With DFT (r2SCAN), we obtain for orthorhombic Pd6CuSe2 (Fmmm) an unscreened free-electron (Drude) plasma energy of 3.63 eV, an unscreened plasma energy (minimum over polarisation directions) of 2.49 eV, a lowest plasmon excitation energy of 16.69 eV, a −Re(ε)/Im(ε) at a wavelength of 633 nm of 0.28, a solar absorptance αs (opaque) of 38 % and a VLT (10 nm film) of 24 %.
Calculations on tetragonal CaSc4Ag5 (P4/mmm) with DFT (r2SCAN) yield an unscreened free-electron (Drude) plasma energy of 4.39 eV, an unscreened plasma energy (minimum over polarisation directions) of 3.36 eV, a lowest plasmon excitation energy of 11.00 eV, a −Re(ε)/Im(ε) at a wavelength of 633 nm of 0.46, a solar absorptance αs (opaque) of 39 % and a VLT (10 nm film) of 51 %.
Calculations on tetragonal Ta2NbIn (P4/mmm) with DFT (r2SCAN) yield an unscreened free-electron (Drude) plasma energy of 3.80 eV, an unscreened plasma energy (minimum over polarisation directions) of 3.45 eV, a lowest plasmon excitation energy of 19.31 eV, a solar absorptance αs (opaque) of 41 %, a VLT (10 nm film) of 17 % and a width of the energy range where the principal components of Re ε differ in sign of 0.00 eV.
Calculations on orthorhombic Sr4PtCu3 (Pmm2) with DFT (r2SCAN) yield an unscreened free-electron (Drude) plasma energy of 3.56 eV, an unscreened plasma energy (minimum over polarisation directions) of 2.38 eV, a lowest plasmon excitation energy of 6.53 eV, a −Re(ε)/Im(ε) at a wavelength of 633 nm of 0.40, a solar absorptance αs (opaque) of 45 % and a VLT (10 nm film) of 41 %.
With DFT (r2SCAN), we obtain for cubic BaSrAl4 (F-43m) an unscreened free-electron (Drude) plasma energy of 4.83 eV, a lowest plasmon excitation energy of 11.74 eV, a −Re(ε)/Im(ε) at a wavelength of 633 nm of 0.53, a solar absorptance αs (opaque) of 36 %, a VLT (10 nm film) of 25 % and an average interband ε₂ between 800 and 2500 nm of 40.
Calculations on Na6PdAu2 (R-3m) with DFT (r2SCAN) yield an unscreened free-electron (Drude) plasma energy of 4.06 eV, an unscreened plasma energy (minimum over polarisation directions) of 3.38 eV, a lowest plasmon excitation energy of 7.34 eV, a −Re(ε)/Im(ε) at a wavelength of 633 nm of 1.0, a solar absorptance αs (opaque) of 37 % and a VLT (10 nm film) of 52 %.
Calculations on CaAuGa3 (Cmcm) with DFT (r2SCAN) yield an unscreened free-electron (Drude) plasma energy of 5.73 eV, an unscreened plasma energy (minimum over polarisation directions) of 5.39 eV, a lowest plasmon excitation energy of 12.75 eV, a −Re(ε)/Im(ε) at a wavelength of 633 nm of 0.26, a solar absorptance αs (opaque) of 35 % and a VLT (10 nm film) of 26 %.
With DFT (r2SCAN), we obtain for rhombohedral La3Rh8Bi (R3m) an unscreened free-electron (Drude) plasma energy of 2.87 eV, an unscreened plasma energy (minimum over polarisation directions) of 2.72 eV, a lowest plasmon excitation energy of 10.53 eV, a −Re(ε)/Im(ε) at a wavelength of 633 nm of 0.21, a solar absorptance αs (opaque) of 37 % and a VLT (10 nm film) of 20 %.
Calculations on monoclinic Ag8Zn4Ga (C2/m) with DFT (r2SCAN) yield an unscreened free-electron (Drude) plasma energy of 7.54 eV, an unscreened plasma energy (minimum over polarisation directions) of 7.15 eV, a −Re(ε)/Im(ε) at a wavelength of 633 nm of 1.4, a solar absorptance αs (opaque) of 18 %, a VLT (10 nm film) of 29 % and a width of the energy range where the principal components of Re ε differ in sign of 0.00 eV.
Calculations on ZrPd6Pt (P4/mmm) with DFT (r2SCAN) yield an unscreened free-electron (Drude) plasma energy of 4.08 eV, an unscreened plasma energy (minimum over polarisation directions) of 3.70 eV, a lowest plasmon excitation energy of 8.73 eV, a solar absorptance αs (opaque) of 38 %, a VLT (10 nm film) of 14 % and a width of the energy range where the principal components of Re ε differ in sign of 0.00 eV.
Calculations on Ba2Pd3SnSb4 (P-4m2) with r²SCAN+rVV10 yield an unscreened free-electron (Drude) plasma energy of 3.12 eV, an unscreened plasma energy (minimum over polarisation directions) of 1.49 eV, a lowest plasmon excitation energy of 11.88 eV, a solar absorptance αs (opaque) of 46 %, a VLT (10 nm film) of 33 % and a width of the energy range where the principal components of Re ε differ in sign of 0.00 eV.
With DFT (r2SCAN), we obtain for orthorhombic SrAg2Au (Cmcm) an unscreened free-electron (Drude) plasma energy of 4.35 eV, an unscreened plasma energy (minimum over polarisation directions) of 3.19 eV, a lowest plasmon excitation energy of 6.77 eV, a −Re(ε)/Im(ε) at a wavelength of 633 nm of 0.65, a solar absorptance αs (opaque) of 35 % and a VLT (10 nm film) of 32 %.
With DFT (r2SCAN), we obtain for tetragonal CaY2In (P4/mmm) an unscreened free-electron (Drude) plasma energy of 2.79 eV, an unscreened plasma energy (minimum over polarisation directions) of 1.96 eV, a lowest plasmon excitation energy of 11.89 eV, a −Re(ε)/Im(ε) at a wavelength of 633 nm of 0.51, a solar absorptance αs (opaque) of 45 % and a VLT (10 nm film) of 39 %.
Calculations on tetragonal Sr2MgAu3Zn4 (P-4m2) with DFT (r2SCAN) yield an unscreened free-electron (Drude) plasma energy of 5.23 eV, an unscreened plasma energy (minimum over polarisation directions) of 3.85 eV, a lowest plasmon excitation energy of 9.39 eV, a −Re(ε)/Im(ε) at a wavelength of 633 nm of 1.1, a solar absorptance αs (opaque) of 27 % and a VLT (10 nm film) of 33 %.
With DFT (r2SCAN), we obtain for FePt4Au (P4/mmm) an unscreened free-electron (Drude) plasma energy of 6.85 eV, an unscreened plasma energy (minimum over polarisation directions) of 4.76 eV, a −Re(ε)/Im(ε) at a wavelength of 633 nm of 0.60, a solar absorptance αs (opaque) of 28 %, a VLT (10 nm film) of 19 % and a width of the energy range where the principal components of Re ε differ in sign of 0.00 eV.
With DFT (r2SCAN), we obtain for tetragonal SrCu8As4 (I4/m) an unscreened free-electron (Drude) plasma energy of 3.32 eV, an unscreened plasma energy (minimum over polarisation directions) of 2.44 eV, a lowest plasmon excitation energy of 15.12 eV, a solar absorptance αs (opaque) of 52 %, a VLT (10 nm film) of 28 % and a width of the energy range where the principal components of Re ε differ in sign of 0.00 eV.
With DFT (r2SCAN), we obtain for tetragonal Ca5AuSi2 (I4/mcm) an unscreened free-electron (Drude) plasma energy of 2.17 eV, an unscreened plasma energy (minimum over polarisation directions) of 2.02 eV, a lowest plasmon excitation energy of 11.79 eV, a solar absorptance αs (opaque) of 53 %, a VLT (10 nm film) of 36 % and a width of the energy range where the principal components of Re ε differ in sign of 0.00 eV.
With DFT (r2SCAN), we obtain for orthorhombic CeCr2B6 (Immm) an unscreened free-electron (Drude) plasma energy of 2.85 eV, an unscreened plasma energy (minimum over polarisation directions) of 2.61 eV, a lowest plasmon excitation energy of 21.75 eV, a solar absorptance αs (opaque) of 42 %, a VLT (10 nm film) of 25 % and a width of the energy range where the principal components of Re ε differ in sign of 0.00 eV.
Calculations on Sn3As2P (I4/mmm) with DFT (r2SCAN) yield an unscreened free-electron (Drude) plasma energy of 8.56 eV, an unscreened plasma energy (minimum over polarisation directions) of 8.41 eV, a lowest plasmon excitation energy of 16.14 eV, a −Re(ε)/Im(ε) at a wavelength of 633 nm of 0.10, a solar absorptance αs (opaque) of 27 % and a VLT (10 nm film) of 9 %.
With DFT (r2SCAN), we obtain for orthorhombic ZrGa2 (Cmmm) an unscreened free-electron (Drude) plasma energy of 4.20 eV, an unscreened plasma energy (minimum over polarisation directions) of 3.51 eV, a lowest plasmon excitation energy of 15.56 eV, a solar absorptance αs (opaque) of 43 %, a VLT (10 nm film) of 19 % and a width of the energy range where the principal components of Re ε differ in sign of 0.00 eV.
Calculations on Ca2ScHfBi4 (P2/m) with r²SCAN+rVV10 yield an unscreened free-electron (Drude) plasma energy of 2.91 eV, an unscreened plasma energy (minimum over polarisation directions) of 2.22 eV, a lowest plasmon excitation energy of 14.22 eV, a solar absorptance αs (opaque) of 57 %, a VLT (10 nm film) of 44 % and a width of the energy range where the principal components of Re ε differ in sign of 0.00 eV.
Calculations on orthorhombic Hf4InSn (Cmmm) with DFT (r2SCAN) yield an unscreened free-electron (Drude) plasma energy of 3.82 eV, an unscreened plasma energy (minimum over polarisation directions) of 3.06 eV, a lowest plasmon excitation energy of 15.47 eV, a −Re(ε)/Im(ε) at a wavelength of 633 nm of 0.00, a solar absorptance αs (opaque) of 44 % and a VLT (10 nm film) of 20 %.
With DFT (r2SCAN), we obtain for orthorhombic Ba2Pd2Zn (Immm) an unscreened free-electron (Drude) plasma energy of 3.80 eV, an unscreened plasma energy (minimum over polarisation directions) of 2.97 eV, a lowest plasmon excitation energy of 6.99 eV, a −Re(ε)/Im(ε) at a wavelength of 633 nm of 0.08, a solar absorptance αs (opaque) of 47 % and a VLT (10 nm film) of 39 %.
Calculations on tetragonal Li2Mg2NiIrSn2 (P-4m2) with DFT (r2SCAN) yield an unscreened free-electron (Drude) plasma energy of 5.57 eV, an unscreened plasma energy (minimum over polarisation directions) of 5.01 eV, a lowest plasmon excitation energy of 15.92 eV, a −Re(ε)/Im(ε) at a wavelength of 633 nm of 0.18, a solar absorptance αs (opaque) of 39 % and a VLT (10 nm film) of 47 %.
With DFT (r2SCAN), we obtain for orthorhombic WRu6Al5 (Cmmm) an unscreened free-electron (Drude) plasma energy of 4.56 eV, an unscreened plasma energy (minimum over polarisation directions) of 4.31 eV, a solar absorptance αs (opaque) of 49 %, a VLT (10 nm film) of 29 % and an average interband ε₂ between 800 and 2500 nm of 17.
With DFT (r2SCAN), we obtain for Ca2ScRh5Ge2 (P4/mbm) an unscreened free-electron (Drude) plasma energy of 3.62 eV, an unscreened plasma energy (minimum over polarisation directions) of 2.87 eV, a lowest plasmon excitation energy of 12.28 eV, a −Re(ε)/Im(ε) at a wavelength of 633 nm of 0.16, a solar absorptance αs (opaque) of 44 % and a VLT (10 nm film) of 36 %.
Calculations on rhombohedral Cu2Au2Zn3 (R-3m) with DFT (r2SCAN) yield an unscreened free-electron (Drude) plasma energy of 8.92 eV, an unscreened plasma energy (minimum over polarisation directions) of 8.65 eV, a lowest plasmon excitation energy of 12.42 eV, a −Re(ε)/Im(ε) at a wavelength of 633 nm of 2.6, a solar absorptance αs (opaque) of 18 % and a VLT (10 nm film) of 45 %.
With DFT (r2SCAN), we obtain for Rh2Al8Ge (C2/m) an unscreened free-electron (Drude) plasma energy of 4.57 eV, an unscreened plasma energy (minimum over polarisation directions) of 4.13 eV, a lowest plasmon excitation energy of 17.65 eV, a solar absorptance αs (opaque) of 40 %, a VLT (10 nm film) of 13 % and a width of the energy range where the principal components of Re ε differ in sign of 0.00 eV.
With DFT (r2SCAN), we obtain for hexagonal La3Ge5 (P-62c) an unscreened free-electron (Drude) plasma energy of 2.49 eV, an unscreened plasma energy (minimum over polarisation directions) of 1.26 eV, a lowest plasmon excitation energy of 13.77 eV, a solar absorptance αs (opaque) of 47 %, a VLT (10 nm film) of 23 % and a width of the energy range where the principal components of Re ε differ in sign of 0.00 eV.
With DFT (r2SCAN), we obtain for orthorhombic MnCoB2 (Pmc2_1) an unscreened free-electron (Drude) plasma energy of 3.05 eV, an unscreened plasma energy (minimum over polarisation directions) of 2.77 eV, a lowest plasmon excitation energy of 10.41 eV, a −Re(ε)/Im(ε) at a wavelength of 633 nm of 0.00, a solar absorptance αs (opaque) of 43 % and a VLT (10 nm film) of 21 %.
With DFT (r2SCAN), we obtain for Sc4BiPSe2 (P2/m) an unscreened free-electron (Drude) plasma energy of 3.70 eV, an unscreened plasma energy (minimum over polarisation directions) of 2.79 eV, a lowest plasmon excitation energy of 17.37 eV, a solar absorptance αs (opaque) of 59 %, a VLT (10 nm film) of 43 % and a width of the energy range where the principal components of Re ε differ in sign of 0.25 eV.
With DFT (r2SCAN), we obtain for hexagonal BaPd3Zn2 (P6/mmm) an unscreened free-electron (Drude) plasma energy of 4.96 eV, an unscreened plasma energy (minimum over polarisation directions) of 3.54 eV, a lowest plasmon excitation energy of 7.86 eV, a −Re(ε)/Im(ε) at a wavelength of 633 nm of 0.04, a solar absorptance αs (opaque) of 42 % and a VLT (10 nm film) of 29 %.